Relaxed structures from a DFT study of interstitial In near the interface of amorphous SiO2 on amorphous InGaZnO4 (model 2)

They can include metastable forms and reference structures, such as a clean host or a free molecule. Learned potentials proposed many of the starting structures, and made any amorphous part.

A periodic cell (Ga20In21O150Si35Zn20, charge +1), relaxed in r2SCAN:
246
Lattice="11 0 0 0 11 0 0 0 26.7144" pbc="T T T"
O 4.761 3.138 0.034
In 8.469 5.841 0.114
O 3.526 9.023 0.093
Zn 9.031 1.118 0.206
O 7.022 1.468 0.15
Zn 10.734 3.478 0.616
O 7.24 3.991 0.582
O 6.715 6.928 0.735
Zn 5.921 0.186 0.941
O 6.828 9.496 0.881
O 9.778 10.485 0.913
Ga 2.57 10.476 1.071
Zn 2.725 7.536 1.233
O 9.773 7.718 1.2
Zn 2.342 2.535 1.732
O 4.03 6.222 1.709
O 4.257 0.009 1.752
O 9.561 2.354 1.775
O 1.482 9.137 1.805
O 1.029 4.072 2.007
O 1.644 0.806 2.118
O 9.129 5.315 2.088
In 8.553 9.163 2.179
Zn 10.807 6.518 2.287
Zn 10.616 0.687 2.373
In 7.955 3.451 2.563
In 5.79 6.652 2.609
O 1.566 6.814 2.944
O 3.495 3.268 3.024
O 6.636 1.971 3.227
In 2.918 5.232 3.196
O 7.544 7.637 3.446
Ga 4.619 10.244 3.42
O 9.033 10.749 3.448
Ga 1.709 8.576 3.623
O 6.83 5.075 3.688
O 3.618 8.73 3.695
O 6.416 10.164 3.746
In 0.141 3.609 3.819
Ga 8.584 5.994 3.827
Zn 4.894 2.375 3.971
Ga 7.469 0.643 4.221
Zn 1.993 0.816 4.181
O 0.251 1.637 4.235
O 3.916 0.61 4.444
O 9.211 4.094 4.369
O 10.175 6.764 4.352
O 4.505 6.254 4.467
O 0.996 10.017 4.589
Zn 10.147 0.117 5.07
O 1.651 4.659 5.059
Zn 6.927 8.665 5.116
O 8.65 1.382 5.443
Ga 5.826 5.157 5.363
O 4.694 3.628 5.527
Ga 3.8 7.714 5.481
O 1.884 7.816 5.55
Ga 2.897 3.6 6.042
In 0.345 6.354 6.041
O 5.079 9.021 5.995
O 8.384 9.57 6.057
O 6.186 0.992 6.234
O 6.707 6.788 6.171
O 2.459 1.803 6.268
In 9.047 3.278 6.33
Ga 1.172 9.54 6.428
In 4.357 0.083 6.466
O 7.077 4.275 6.543
O 0.014 0.015 6.865
O 9.555 5.443 6.989
Zn 7.92 0.358 7.089
O 4.027 6.727 7.133
O 10.979 3.166 7.185
Ga 0.878 1.575 7.269
Zn 6.279 2.633 7.296
O 2.737 9.975 7.293
Ga 7.75 5.867 7.419
O 10.968 8.384 7.433
Ga 9.161 8.888 7.533
Zn 5.61 7.769 7.582
O 3.11 4.054 7.813
O 8.243 2.123 7.943
O 1.171 6.113 8.093
Ga 3.007 5.838 8.325
O 8.329 7.516 8.445
Zn 10.813 4.664 8.487
O 4.491 0.777 8.586
Zn 3.278 2.362 8.74
O 8.487 10.207 8.707
O 1.556 1.52 8.998
O 5.474 8.934 9.048
O 6.797 5.763 9.129
Ga 0.691 7.932 9.179
In 3.569 9.852 9.192
O 6.293 3.043 9.255
O 2.577 7.907 9.621
Ga 8.333 2.755 9.682
O 9.171 4.474 9.653
Ga 8.628 6.281 9.917
Zn 9.942 10.796 9.889
Ga 5.616 4.609 10.012
O 3.903 5.589 10.043
O 0.51 9.655 10.045
O 9.868 1.716 10.108
O 10.487 6.886 10.122
In 7.226 9.109 10.112
Ga 0.57 2.3 10.329
In 5.425 1.388 10.428
O 4.066 2.997 10.472
O 1.152 4.087 10.478
O 3.477 10.825 11.061
Ga 2.907 4.237 11.211
Ga 3.387 7.27 11.202
O 7.476 2.119 11.342
O 7.895 7.356 11.3
Zn 0.462 5.785 11.371
O 8.853 9.94 11.424
O 6.171 10.614 11.361
O 5.067 7.831 11.812
In 1.485 10.378 11.773
O 0.99 1.395 11.851
O 6.031 4.74 11.87
O 2.406 5.983 12.155
O 2.63 8.657 12.448
In 7.77 0.397 12.545
In 9.539 4.586 12.648
In 4.524 9.747 12.555
In 6.429 6.564 12.734
In 9.38 8.345 12.704
Zn 6.802 3.307 12.891
O 2.928 3.563 12.924
O 10.706 6.739 12.966
O 0.199 9.427 13.394
Zn 1.337 7.587 13.478
O 6.31 1.619 13.656
In 1.359 2.296 13.671
O 10.344 2.855 14.004
O 8.082 7.051 13.986
O 8.375 10.16 14.1
O 1.757 0.318 14.169
O 8.112 4.065 14.221
In 3.128 5.123 14.255
O 5.133 10.423 14.339
O 5.023 6.25 14.427
Si 0.758 10.221 14.744
Si 5.366 0.934 14.805
O 3.961 1.742 14.953
Si 9.264 3.311 15.138
O 2.068 6.7 15.126
O 1.992 3.499 15.307
Si 8.087 7.371 15.599
Si 9.037 10.095 15.584
O 10.498 10.797 15.566
O 1.525 9.159 15.687
Si 5.191 7.186 15.79
O 6.596 7.952 15.844
O 4.021 8.288 15.82
O 8.553 2.104 15.915
O 9.221 8.497 15.852
Si 3.221 2.713 16.004
Si 2.471 7.941 16.125
O 4.276 3.952 16.221
O 10.033 4.33 16.157
O 6.083 1.132 16.252
O 8.345 6.173 16.636
O 8.191 10.719 16.801
Si 7.579 1.21 16.854
O 5.075 6.235 17.087
O 2.702 1.925 17.274
Si 9.452 5.237 17.378
Si 4.926 4.697 17.517
O 2.326 7.631 17.68
O 6.323 4.029 17.868
O 10.486 6.15 18.227
O 7.584 1.824 18.342
O 0.553 0.763 18.357
O 8.809 4.216 18.44
Si 1.851 1.739 18.623
O 3.89 4.535 18.725
Si 7.485 3.38 18.791
O 1.327 3.15 19.209
Si 2.523 7.859 19.27
O 9.87 9.704 19.308
Si 10.792 0.026 19.596
O 2.898 1.014 19.623
O 3.008 9.352 19.63
Si 10.819 6.486 19.801
O 3.639 6.878 19.864
O 1.107 7.45 19.911
Si 3.84 5.314 20.156
O 9.85 1.1 20.378
O 7.217 3.515 20.353
O 9.65 7.371 20.508
Si 2.581 10.671 20.472
Si 1.232 3.909 20.646
O 0.093 5.067 20.554
O 0.982 10.601 20.622
Si 9.269 8.942 20.657
O 5.258 5.211 20.866
O 2.639 4.643 20.986
O 7.675 9.035 20.99
Si 6.401 4.288 21.512
Si 9.366 0.557 21.838
O 0.999 2.757 21.757
O 7.747 0.518 21.941
O 9.824 9.95 21.862
O 3.255 10.828 21.907
Si 7.2 9.995 22.242
O 5.669 3.116 22.332
O 5.606 9.881 22.305
O 7.328 5.267 22.356
O 10.042 1.478 22.972
Si 4.369 10.61 23.037
Si 0.48 2.209 23.183
O 8.722 7.354 23.332
O 9.658 4.981 23.418
Si 8.261 5.805 23.558
O 4.918 0.982 23.694
O 7.819 9.698 23.717
Si 5.249 2.555 23.756
O 1.401 1.17 24.039
O 0.506 3.445 24.206
O 3.729 9.724 24.214
O 3.883 3.287 24.275
O 0.992 5.955 24.302
Si 8.852 8.611 24.351
Si 10.815 4.856 24.509
O 6.441 2.894 24.806
O 10.318 9.066 24.769
O 3.302 7.199 24.861
O 7.601 5.596 24.985
Si 3.997 8.593 25.327
Si 2.085 6.299 25.44
O 5.603 8.386 25.411
Si 1.204 1.216 25.662
Si 3.445 3.463 25.811
O 8.166 8.164 25.781
O 2.72 4.885 26.03
O 10.273 4.875 26.057
O 10.788 1.798 26.182
O 1.523 10.745 26.247
O 2.376 2.284 26.314
Si 6.382 2.938 26.429
Si 6.738 8.264 26.527
O 1.336 7.121 26.614
In 0.036 8.985 26.702

A periodic cell (Ga20In21O150Si35Zn20, charge +2, net moment 1 μB), relaxed in r2SCAN:
246
Lattice="11 0 0 0 11 0 0 0 26.7144" pbc="T T T"
In 10.965 9.042 0.041
In 8.411 5.815 0.104
Zn 9.008 1.179 0.239
O 6.98 1.493 0.165
O 3.51 9.044 0.16
Zn 10.733 3.525 0.603
O 7.228 3.995 0.579
O 6.72 6.928 0.76
Zn 5.868 0.187 0.91
O 6.768 9.499 0.905
O 9.719 10.553 0.988
Ga 2.526 10.512 1.087
Zn 2.644 7.559 1.232
O 9.709 7.81 1.278
Zn 2.359 2.548 1.716
O 3.946 6.247 1.695
O 4.213 0.07 1.759
O 9.56 2.432 1.825
O 1.426 9.174 1.815
O 1.033 4.088 2.001
O 1.602 0.848 2.143
O 9.089 5.344 2.118
Zn 10.705 6.579 2.338
In 8.467 9.237 2.254
Zn 10.554 0.719 2.433
In 7.896 3.462 2.595
In 5.718 6.661 2.586
O 3.484 3.312 3.021
O 1.471 6.837 2.969
In 2.825 5.246 3.175
O 6.604 2.025 3.366
Ga 4.557 10.287 3.417
O 7.454 7.661 3.472
O 8.93 10.817 3.543
Ga 1.619 8.603 3.628
In 0.041 3.596 3.745
O 6.758 5.088 3.668
O 3.527 8.786 3.731
Ga 8.491 6.015 3.84
O 6.341 10.194 3.78
Zn 4.828 2.419 4.014
Zn 1.917 0.823 4.197
O 0.182 1.649 4.283
Ga 7.359 0.676 4.402
O 9.163 4.094 4.427
O 4.447 6.275 4.413
O 3.842 0.647 4.451
O 10.043 6.791 4.45
O 0.899 10.021 4.61
Zn 10.094 0.124 5.136
O 1.525 4.635 5.09
Zn 6.855 8.693 5.12
Ga 5.734 5.176 5.345
Ga 3.716 7.733 5.437
O 8.621 1.347 5.639
O 4.585 3.657 5.627
O 1.786 7.794 5.561
O 5.014 9.018 6.037
Ga 2.77 3.624 6.121
In 0.263 6.312 6.068
O 8.258 9.582 6.138
O 6.155 0.981 6.201
O 6.658 6.764 6.191
O 2.421 1.799 6.345
In 9.035 3.241 6.4
O 7.055 4.253 6.418
Ga 1.072 9.479 6.439
In 4.27 0.108 6.456
O 10.963 10.963 6.942
O 3.97 6.643 6.989
Zn 7.823 0.387 7.249
Zn 6.122 2.704 7.188
O 9.572 5.302 7.165
O 2.654 9.939 7.248
Ga 7.757 5.8 7.341
Ga 0.91 1.456 7.402
O 10.866 2.964 7.454
Zn 5.516 7.736 7.523
O 10.858 8.335 7.465
Ga 9.046 8.849 7.575
O 2.765 4.109 7.903
O 8.031 2.26 8.122
O 1.051 6.1 8.158
Ga 2.956 5.947 8.314
O 8.271 7.409 8.442
O 4.478 0.57 8.55
Zn 0.017 4.5 8.588
Zn 3.346 2.492 8.826
O 8.34 10.129 8.8
O 5.404 3.045 8.956
O 1.681 1.4 9.101
O 7.249 5.228 9.092
In 3.533 9.726 9.111
Ga 0.672 7.813 9.169
O 5.317 8.524 9.234
O 2.583 7.737 9.446
O 4.229 5.745 9.728
Ga 8.592 2.698 9.782
Ga 8.783 6.148 9.832
Ga 5.691 4.612 9.87
Zn 9.842 10.61 9.959
O 0.469 9.546 10.073
O 9.954 1.527 10.22
O 9.506 4.365 10.2
O 10.469 7.006 10.349
In 7.078 8.943 10.259
In 5.294 1.316 10.362
Ga 0.699 2.024 10.489
O 3.726 2.643 10.83
O 1.067 3.829 10.858
Ga 3.966 7.166 10.925
O 3.554 10.665 10.998
O 7.345 2.157 11.089
O 7.983 7.114 11.212
O 6.139 10.618 11.3
O 8.752 9.773 11.51
Ga 2.794 3.938 11.608
O 5.932 4.761 11.716
In 1.635 10.196 11.661
Zn 10.532 4.524 11.924
O 5.441 7.871 11.921
O 2.827 8.322 12.028
O 0.924 1.133 12.087
O 3.109 5.734 12.142
In 9.71 8.029 12.167
Zn 1.57 6.976 12.327
In 7.684 0.433 12.412
Zn 6.83 3.362 12.638
In 4.494 9.688 12.659
In 6.777 6.384 12.767
O 10.934 6.225 12.876
O 0.369 8.97 13.26
O 2.578 3.507 13.395
O 6.246 1.8 13.527
O 8.062 4.649 13.582
O 10.357 3.459 13.694
O 2.477 10.456 13.72
O 9.002 0.652 13.893
In 1.032 2.082 13.876
O 8.381 7.452 13.879
In 3.518 5.114 14.222
O 5.58 10.444 14.203
O 5.358 6.156 14.385
Si 1.197 9.805 14.422
Si 9.105 3.962 14.621
Si 5.623 0.95 14.774
In 0.068 6.596 14.954
O 0.223 10.998 14.981
O 4.176 1.549 15.226
Si 9.582 10.928 15.177
O 2.216 6.375 15.353
Si 8.217 8.065 15.376
O 9.088 9.406 15.395
O 8.29 2.946 15.541
O 4.096 8.156 15.541
O 1.671 2.515 15.708
Si 5.38 7.177 15.675
O 6.639 8.155 15.686
O 1.521 8.849 15.693
O 9.798 4.964 15.821
O 6.601 1.037 16.08
Si 3.196 2.439 16.142
O 3.92 4.001 16.14
Si 2.646 7.776 16.138
O 9.221 0.714 16.533
Si 7.971 1.732 16.572
O 8.764 7.134 16.584
O 5.229 6.181 16.938
Si 9.278 5.752 17.235
Si 4.671 4.74 17.443
O 3.164 1.982 17.672
O 2.712 7.676 17.712
O 5.854 3.796 17.94
O 8.161 4.917 17.976
O 7.909 2.285 18.08
O 10.492 6.121 18.217
O 0.754 0.797 18.415
Si 7.322 3.68 18.618
O 3.613 4.947 18.614
Si 2.014 1.798 18.796
O 1.384 3.217 19.25
Si 2.62 7.979 19.308
O 9.89 9.783 19.27
Si 10.858 0.076 19.584
O 3.034 9.498 19.606
O 1.125 7.557 19.719
Si 10.863 6.563 19.771
O 2.898 1.137 19.978
O 3.635 7.055 20.13
O 7.355 3.75 20.213
Si 3.809 5.459 20.16
O 9.906 1.159 20.346
O 9.694 7.447 20.463
O 0.169 5.176 20.553
Si 9.285 9.017 20.623
Si 2.562 10.691 20.608
Si 1.279 3.986 20.679
O 5.296 5.21 20.65
O 0.964 10.568 20.664
O 2.697 4.695 21.031
O 7.689 9.077 20.956
Si 6.468 4.417 21.411
Si 9.372 0.621 21.796
O 0.991 2.856 21.79
O 9.813 10.011 21.842
O 7.751 0.566 21.881
O 3.17 10.643 22.068
Si 7.212 10.042 22.212
O 5.786 3.251 22.281
O 7.313 5.454 22.275
O 5.617 9.917 22.295
O 10.018 1.547 22.943
Si 4.41 10.648 23.078
Si 0.449 2.275 23.194
O 9.599 5.008 23.407
O 8.768 7.423 23.355
O 4.941 1.1 23.528
Si 8.235 5.893 23.535
Si 5.292 2.656 23.679
O 7.812 9.756 23.699
O 1.363 1.225 24.043
O 3.918 3.368 24.219
O 0.459 3.498 24.231
O 0.919 6.023 24.285
Si 8.841 8.687 24.371
O 3.88 9.901 24.394
Si 10.758 4.91 24.502
O 6.455 2.92 24.788
O 3.196 7.34 24.823
O 10.286 9.184 24.816
O 7.548 5.663 24.948
Si 2.026 6.379 25.409
Si 3.986 8.645 25.387
O 5.565 8.303 25.461
Si 1.186 1.269 25.666
Si 3.436 3.536 25.75
O 8.145 8.217 25.79
O 2.709 4.963 25.948
O 10.221 4.92 26.056
O 10.769 1.842 26.208
O 2.365 2.357 26.28
O 1.505 10.802 26.262
Si 6.356 2.961 26.408
Si 6.726 8.263 26.55
O 1.269 7.159 26.61
O 4.741 3.203 26.706

A periodic cell (Ga20In21O150Si35Zn20, charge +2, net moment 1 μB), relaxed in r2SCAN:
246
Lattice="11 0 0 0 11 0 0 0 26.7144" pbc="T T T"
In 10.999 9.036 0.046
In 8.393 5.818 0.066
Zn 9.025 1.169 0.217
O 6.997 1.477 0.151
O 3.546 9.024 0.19
O 7.239 3.981 0.531
Zn 10.728 3.534 0.58
O 6.674 6.908 0.732
Zn 5.896 0.183 0.93
O 6.797 9.494 0.885
O 9.741 10.548 0.959
Ga 2.553 10.511 1.089
Zn 2.661 7.547 1.245
O 9.731 7.81 1.266
Zn 2.359 2.547 1.696
O 3.942 6.204 1.689
O 4.236 0.065 1.76
O 9.565 2.429 1.791
O 1.438 9.18 1.805
O 1.031 4.088 1.982
O 1.626 0.844 2.133
O 9.075 5.34 2.062
In 8.49 9.221 2.228
Zn 10.714 6.562 2.309
Zn 10.575 0.711 2.401
In 7.888 3.45 2.54
In 5.699 6.657 2.576
O 3.455 3.277 3.048
O 1.477 6.836 2.951
In 2.806 5.223 3.16
O 6.61 1.999 3.317
O 7.447 7.639 3.425
Ga 4.572 10.245 3.408
O 8.945 10.803 3.498
O 6.74 5.071 3.627
Ga 1.646 8.599 3.61
In 0.029 3.57 3.719
O 3.556 8.731 3.682
O 6.364 10.169 3.74
Ga 8.484 6.004 3.781
Zn 4.834 2.364 3.983
Zn 1.933 0.834 4.2
O 0.155 1.617 4.226
Ga 7.376 0.648 4.345
O 9.133 4.091 4.35
O 3.873 0.599 4.444
O 4.415 6.231 4.435
O 10.042 6.794 4.37
O 0.938 10.012 4.603
O 1.519 4.638 5.035
Zn 10.089 0.083 5.102
Zn 6.875 8.671 5.082
Ga 5.733 5.14 5.299
Ga 3.726 7.694 5.448
O 1.815 7.784 5.543
O 8.611 1.324 5.592
O 4.601 3.61 5.597
Ga 2.767 3.571 6.016
In 0.272 6.347 5.982
O 5.014 8.997 5.97
O 6.639 6.772 6.124
O 8.302 9.567 6.054
O 6.149 0.971 6.198
O 2.366 1.759 6.19
In 8.963 3.242 6.301
O 7.028 4.271 6.416
Ga 1.117 9.495 6.432
In 4.293 0.059 6.456
O 10.962 10.953 6.909
O 9.541 5.356 7.002
O 3.963 6.675 7.094
Zn 7.818 0.414 7.215
Zn 6.078 2.703 7.182
O 10.853 3.012 7.223
Ga 0.872 1.494 7.292
Ga 7.737 5.841 7.288
O 2.692 9.896 7.276
O 10.912 8.334 7.438
Zn 5.556 7.763 7.486
Ga 9.114 8.886 7.498
O 2.754 4.029 7.796
O 7.99 2.32 8.063
O 1.067 6.124 8.188
Zn 10.872 4.554 8.337
Ga 2.922 5.81 8.29
O 8.313 7.443 8.358
O 4.476 0.594 8.563
O 8.441 10.193 8.704
Zn 3.366 2.443 8.791
O 1.664 1.462 8.963
O 5.362 3.068 8.953
O 7.07 5.403 9.073
O 5.457 8.715 9.082
Ga 0.708 7.867 9.176
In 3.593 9.729 9.154
Ga 8.594 2.764 9.713
O 2.586 7.846 9.666
Ga 5.555 4.669 9.803
Ga 8.676 6.234 9.795
O 9.517 4.491 9.934
O 3.859 5.54 9.921
Zn 9.956 10.738 9.855
O 10.021 1.664 9.986
In 7.184 9.068 10.127
O 0.489 9.563 10.059
O 10.456 7.013 10.314
In 5.28 1.296 10.418
Ga 0.751 2.161 10.358
O 3.622 2.514 10.84
O 1.268 3.873 10.924
O 7.402 2.121 11.044
Zn 0.116 5.34 11.127
O 3.575 10.646 11.072
Ga 3.577 7.171 11.168
O 7.936 7.259 11.165
O 8.882 9.893 11.399
O 6.206 10.576 11.35
Ga 3.125 4.136 11.492
O 5.548 4.675 11.678
In 1.622 10.173 11.711
O 5.244 7.768 11.841
O 0.785 1.107 11.86
In 9.703 8.148 12.205
O 2.847 5.852 12.325
In 7.793 0.431 12.433
O 2.781 8.486 12.448
Zn 6.676 3.321 12.501
In 6.615 6.355 12.597
In 4.643 9.666 12.65
O 10.868 6.346 12.846
O 7.825 4.691 13.14
O 6.143 1.721 13.372
In 1.607 2.055 13.437
O 3.054 3.473 13.36
Zn 1.536 7.275 13.37
O 0.361 9.083 13.406
O 8.354 7.344 13.8
O 2.083 0.025 13.862
In 9.612 5.098 13.893
O 10.854 3.409 14.17
O 8.534 10.672 14.164
In 3.556 5.209 14.28
O 5.404 10.484 14.374
O 5.424 6.163 14.455
Si 1.048 10.024 14.596
Si 5.605 1.033 14.754
O 2.297 6.646 15.149
O 4.137 1.624 15.293
Si 8.459 7.526 15.401
O 10.889 10.846 15.36
Si 9.345 10.32 15.483
O 1.483 2.423 15.722
O 1.851 9.138 15.672
Si 10.864 3.002 15.753
Si 5.514 7.057 15.831
O 4.353 8.181 15.784
O 9.434 8.719 15.792
O 6.744 1.467 15.864
O 9.217 6.113 15.907
O 9.454 2.236 16.008
O 6.99 7.656 16.047
Si 2.773 7.903 16.105
Si 3.104 2.431 16.212
O 3.725 3.988 16.261
Si 8.143 1.455 16.693
O 10.82 4.291 16.739
O 8.67 10.945 16.814
O 5.156 6.053 17.036
Si 9.693 5.328 17.316
Si 4.649 4.616 17.525
O 3.002 1.892 17.691
O 2.61 7.633 17.668
O 5.913 3.698 17.858
O 8.375 4.633 17.89
O 7.905 2.09 18.15
O 10.323 6.358 18.346
O 0.635 0.846 18.501
Si 7.37 3.549 18.574
O 3.661 4.747 18.757
Si 1.934 1.785 18.904
O 1.377 3.238 19.319
Si 2.601 7.959 19.256
O 9.82 9.788 19.384
O 3.007 9.487 19.562
Si 10.786 0.074 19.682
O 1.137 7.572 19.793
Si 10.836 6.639 19.881
O 2.85 1.107 20.039
O 3.653 7.032 20.031
O 7.316 3.741 20.157
Si 3.811 5.449 20.225
O 9.87 1.175 20.455
O 0.129 5.194 20.561
Si 2.532 10.628 20.619
Si 1.254 4.032 20.74
O 9.733 7.499 20.681
O 0.934 10.528 20.69
O 5.288 5.254 20.758
Si 9.264 9.045 20.763
O 2.655 4.764 21.113
O 7.67 9.095 21.072
Si 6.489 4.403 21.399
O 0.953 2.883 21.824
Si 9.333 0.658 21.912
O 7.713 0.587 22.002
O 9.796 10.059 21.962
O 3.146 10.531 22.07
O 7.4 5.41 22.226
O 5.816 3.228 22.262
Si 7.187 10.053 22.323
O 5.598 9.898 22.388
O 9.986 1.606 23.034
Si 4.361 10.636 23.106
Si 0.441 2.303 23.241
O 9.66 5.032 23.393
O 8.751 7.425 23.36
O 4.848 1.121 23.477
Si 8.268 5.875 23.511
Si 5.282 2.652 23.654
O 7.802 9.757 23.799
O 1.369 1.23 24.038
O 3.934 3.406 24.203
O 0.507 3.525 24.275
O 0.959 6.047 24.278
Si 8.846 8.662 24.404
O 3.841 9.939 24.45
Si 10.797 4.941 24.511
O 6.454 2.862 24.759
O 3.233 7.347 24.826
O 10.296 9.151 24.831
O 7.556 5.606 24.902
Si 2.061 6.39 25.41
O 5.589 8.345 25.431
Si 4.002 8.657 25.404
Si 1.212 1.264 25.667
Si 3.454 3.543 25.738
O 8.159 8.139 25.809
O 2.731 4.969 25.951
O 10.238 4.957 26.052
O 10.794 1.838 26.2
O 2.388 2.359 26.265
O 1.539 10.798 26.255
Si 6.367 2.936 26.378
Si 6.724 8.254 26.544
O 1.299 7.165 26.607
O 4.758 3.194 26.687

A periodic cell (Ga20In21O150Si35Zn20, charge +3), relaxed in r2SCAN:
246
Lattice="11 0 0 0 11 0 0 0 26.7144" pbc="T T T"
In 10.983 9.034 0.04
In 8.428 5.823 0.106
Zn 9.034 1.164 0.232
O 7.014 1.487 0.162
O 3.523 9.045 0.156
Zn 10.755 3.524 0.575
O 7.257 3.985 0.562
O 6.733 6.93 0.767
Zn 5.887 0.195 0.91
O 6.765 9.494 0.929
O 9.732 10.541 1.004
Ga 2.545 10.503 1.078
Zn 2.657 7.556 1.216
O 9.722 7.792 1.27
Zn 2.385 2.537 1.68
O 3.946 6.249 1.699
O 4.231 0.06 1.762
O 1.452 9.159 1.817
O 9.602 2.441 1.859
O 1.056 4.083 1.977
O 1.616 0.842 2.133
O 9.097 5.331 2.123
Zn 10.713 6.562 2.33
In 8.475 9.208 2.252
Zn 10.568 0.686 2.427
In 7.888 3.447 2.576
In 5.719 6.66 2.586
O 3.5 3.299 2.997
O 1.462 6.818 2.999
In 2.818 5.222 3.154
O 6.607 1.992 3.339
Ga 4.554 10.273 3.415
O 7.451 7.648 3.488
Ga 1.622 8.584 3.629
O 8.916 10.777 3.558
In 10.998 3.534 3.662
O 6.751 5.071 3.653
Ga 8.487 5.998 3.835
O 3.524 8.78 3.78
O 6.321 10.16 3.836
Zn 4.832 2.393 3.986
Zn 1.913 0.785 4.171
O 0.188 1.617 4.288
O 3.83 0.635 4.445
Ga 7.351 0.652 4.396
O 9.168 4.086 4.431
O 4.429 6.259 4.421
O 10.023 6.798 4.458
O 0.886 9.989 4.609
Zn 10.087 0.115 5.13
O 1.515 4.574 5.065
Zn 6.847 8.669 5.155
Ga 5.721 5.154 5.322
Ga 3.709 7.712 5.462
O 8.607 1.331 5.631
O 4.582 3.625 5.612
O 1.768 7.768 5.601
In 0.28 6.22 5.99
Ga 2.764 3.567 6.088
O 4.997 8.992 6.127
O 6.132 0.969 6.193
O 6.625 6.752 6.185
O 8.201 9.586 6.235
In 4.255 0.087 6.446
O 2.426 1.754 6.382
In 9.028 3.215 6.392
O 7.05 4.232 6.394
Ga 1.043 9.449 6.439
O 10.934 10.938 6.937
O 3.969 6.62 7.015
Zn 7.796 0.369 7.249
Zn 6.092 2.693 7.15
O 9.556 5.286 7.168
Ga 7.738 5.783 7.305
O 2.611 9.957 7.25
Ga 0.892 1.415 7.404
O 10.845 2.921 7.486
Zn 5.5 7.705 7.584
O 10.828 8.373 7.557
Ga 9.004 8.842 7.659
O 2.77 4.036 7.879
O 8.004 2.215 8.116
O 1.062 6.032 8.084
Ga 2.942 5.851 8.273
O 8.164 7.396 8.446
O 4.497 0.515 8.559
Zn 10.954 4.487 8.585
Zn 3.315 2.423 8.814
O 5.367 3.007 8.924
O 8.299 10.082 8.928
O 1.655 1.288 9.128
O 7.173 5.211 9.05
Ga 0.639 7.661 9.105
In 3.473 9.745 9.109
O 2.475 7.805 9.439
O 5.189 8.397 9.393
O 4.156 5.729 9.731
Ga 8.554 2.648 9.776
Ga 5.625 4.576 9.828
Ga 8.68 6.095 9.809
Zn 9.736 10.611 10.14
O 9.938 1.509 10.245
O 9.431 4.314 10.183
O 10.404 6.846 10.19
In 5.276 1.313 10.366
In 7.024 8.923 10.372
Ga 0.683 2.031 10.473
O 0.206 9.336 10.604
O 3.711 2.659 10.824
O 1.07 3.841 10.773
Ga 4.092 7.275 10.805
O 3.562 10.71 11.01
O 7.305 2.128 11.089
O 8.029 7.093 11.262
O 6.096 10.627 11.361
Ga 2.784 3.967 11.595
O 5.94 4.757 11.647
O 8.643 9.76 11.677
In 1.683 10.281 11.7
Zn 10.538 4.559 11.814
O 5.532 7.896 11.987
In 9.861 8.073 11.954
O 2.934 8.365 11.977
O 0.917 1.186 12.102
O 3.171 5.736 12.155
Zn 1.701 6.998 12.225
In 7.632 0.463 12.49
Zn 6.781 3.367 12.606
O 0.041 6.251 12.681
In 4.519 9.709 12.704
In 6.765 6.335 12.755
O 2.46 3.555 13.378
O 6.21 1.836 13.543
O 7.991 4.711 13.567
O 10.334 3.608 13.655
O 2.384 10.37 13.723
O 9.061 0.881 13.846
O 0.331 8.649 13.753
In 0.923 2.159 13.879
O 8.813 7.373 13.986
In 3.347 5.165 14.256
O 5.29 6.032 14.345
O 5.543 10.499 14.286
Si 9.087 4.089 14.589
Si 1.182 9.782 14.602
In 10.89 6.75 14.68
Si 5.592 1.025 14.82
O 0.164 0.001 14.971
Si 9.525 0.063 15.131
O 4.136 1.621 15.232
O 1.947 6.526 15.331
Si 8.29 8.128 15.332
O 8.798 9.63 15.261
O 6.698 7.949 15.48
O 4.064 8.035 15.491
O 8.333 3.093 15.565
Si 5.366 7.07 15.609
O 1.607 2.534 15.708
O 9.809 5.191 15.722
O 1.632 9.056 15.973
O 6.601 1.19 16.095
Si 3.13 2.481 16.154
O 3.816 4.064 16.168
Si 2.616 7.802 16.202
O 9.218 0.832 16.507
Si 7.987 1.869 16.58
O 9.023 7.395 16.597
O 5.24 6.17 16.932
Si 9.313 5.905 17.213
Si 4.638 4.756 17.465
O 3.127 2 17.671
O 8.086 5.104 17.818
O 2.808 7.573 17.751
O 5.847 3.823 17.925
O 7.981 2.451 18.073
O 10.51 6.098 18.241
O 0.736 0.802 18.42
Si 7.337 3.839 18.569
O 3.616 4.966 18.66
Si 1.992 1.8 18.812
O 1.375 3.223 19.267
Si 2.636 7.966 19.33
O 9.875 9.781 19.274
Si 10.853 0.067 19.593
O 3.052 9.493 19.582
O 1.117 7.589 19.685
Si 10.88 6.571 19.794
O 2.891 1.13 19.975
O 7.42 3.943 20.157
Si 3.803 5.458 20.217
O 3.593 7.049 20.223
O 9.914 1.154 20.361
O 9.699 7.444 20.471
O 0.203 5.197 20.581
Si 9.285 9.013 20.634
O 0.97 10.538 20.649
Si 2.567 10.676 20.598
Si 1.283 3.979 20.703
O 5.296 5.24 20.687
O 7.691 9.062 20.966
O 2.713 4.651 21.073
Si 6.511 4.483 21.409
Si 9.368 0.615 21.806
O 0.968 2.843 21.796
O 7.747 0.556 21.872
O 9.817 10.006 21.85
O 3.172 10.621 22.059
Si 7.21 10.035 22.214
O 5.888 3.265 22.255
O 7.324 5.528 22.287
O 5.617 9.898 22.291
O 10.003 1.538 22.961
Si 4.418 10.653 23.062
Si 0.435 2.266 23.202
O 9.605 5.018 23.408
O 8.816 7.447 23.381
O 4.96 1.117 23.46
Si 8.258 5.927 23.548
Si 5.345 2.663 23.638
O 7.808 9.765 23.705
O 1.361 1.217 24.037
O 3.972 3.38 24.186
O 0.453 3.49 24.24
O 0.937 6.017 24.274
Si 8.851 8.719 24.386
O 3.907 9.935 24.404
Si 10.768 4.913 24.498
O 6.497 2.899 24.767
O 3.204 7.361 24.807
O 10.289 9.239 24.833
O 7.562 5.689 24.956
Si 2.049 6.379 25.391
Si 4 8.66 25.377
O 5.576 8.306 25.464
Si 1.206 1.264 25.66
Si 3.474 3.535 25.714
O 8.156 8.245 25.805
O 2.748 4.964 25.919
O 10.236 4.931 26.055
O 10.791 1.832 26.221
O 2.394 2.358 26.252
O 1.522 10.799 26.261
Si 6.388 2.952 26.384
O 1.288 7.148 26.6
Si 6.732 8.268 26.556
O 4.772 3.193 26.678
